tetragonal ordered Ge0.25Si0.75 in No. 115 (+1.6% uniaxial strain along [100]) was studied in GFN1-xTB (tight binding), where its volume equals 22.7 Å³/atom.
Within DFT-r2SCAN, hexagonal Ga2S3 in P61 (+1% biaxial strain in the (11-20) plane) is found to have a theoretical smallest direct gap of 2.247 eV. In experiments on unstrained Ga2S3 (Cc), the band gap is 3.2 eV.